Calculated properties

crystal, symmetry, functional, result
Ba4InReO8, Cmmm, DFT-r2SCAN, convex hull distance ΔE_hull 0.0 meV per atom; atomization energy per atom 5.46 eV per atom; ρ 7.08 g cm⁻³; formation energy with SOC -2.543 eV per atom
Sr6MgW4O18, "P1, triclinic", r2SCAN+U, magnetic moment per atom 0.00 μ_B/atom
Sc6PTe5, C2/m, DFT-r2SCAN, P-site Vzz 0.25 ×10²¹ V/m²; asymmetry parameter η of the P EFG tensor 0.17
Nb2O3, "C2/c, monoclinic", DFT-r2SCAN, stiffness coefficient c44 160 GPa; stiffness coefficient c55 133 GPa; stiffness coefficient c66 109 GPa; stiffness coefficient c15 34.2 GPa; stiffness coefficient c25 12.6 GPa; stiffness coefficient c35 3.1 GPa
CsTlZnF4, "P21/m, monoclinic", DFT-r2SCAN, Cs-site Vzz -3.58 ×10²¹ V/m²; asymmetry parameter η of the Cs EFG tensor 0.35; magnitude of e²qQ/h at the Cs site 0.297 MHz; Cs NQR frequency ν_NQR (highest line) 0.063 MHz; Tl-site Vzz 7.62 ×10²¹ V/m²; asymmetry parameter η of the Tl EFG tensor 0.92
CaMg14Hf, "P4/mmm, tetragonal", DFT-r2SCAN, stiffness coefficient c11 65.2 GPa; stiffness coefficient c12 20.8 GPa; stiffness coefficient c13 38.4 GPa; stiffness coefficient c33 39.4 GPa; stiffness coefficient c44 37.4 GPa; stiffness coefficient c66 29.9 GPa
K2NaBiSb2, "Ibam, orthorhombic", r2SCAN+rVV10, convex hull distance ΔE_hull 46 meV per atom; atomization energy per atom 2.31 eV per atom; ρ 4.18 g cm⁻³; formation energy with SOC -0.446 eV per atom
TaW3, Cm, DFT-r2SCAN, stiffness coefficient c46 0.3 GPa